slab model of the orthorhombic Pbcn Hf0.5Zr0.5O2 (110) surface (free-standing, 2 cation layers), bare slab with cations ordered in alternating Hf and Zr planes, Miller indices for a 5.0 × 5.7 × 5.2 Å cell
functional: one-shot HSE06 on r²SCAN+rVV10 orbitals and geometries
remark: not checked against measurements
ΔE_bulk of the parent phase relative to the m-phase (P21/c): 82.6 meV per cation

t-HfO2 (001) slab in vacuum (P42/nmc, 6 cation layers), uncapped and unpassivated, modeled in a 1×2 cell, hkl referred to a 3.6 × 3.6 × 5.2 Å unit cell
functional: LDA on r²SCAN+rVV10 geometries
remark: not checked against measurements
ΔE_bulk of the parent phase relative to the m-phase (P21/c): 114.6 meV per cation

a free-standing (111) film of 5 cation layers cut from cubic P-43m ZrO2, with 4 H2O taken up on each face per 45 Å² cell
functional: LDA on r²SCAN+rVV10 geometries
remark: not checked against measurements
ΔE_bulk of the parent phase relative to the m-phase (P21/c): 65.1 meV per cation